Zr₅Se₄ [I4/m, No. 87] was studied in r²SCAN, where its mean atomic volume equals 22.2 Å³ per atom. Within r²SCAN, KSi₈As₃ [P2₁/m, No. 11] is found to have a mean atomic volume of 23.7 Å³ per atom.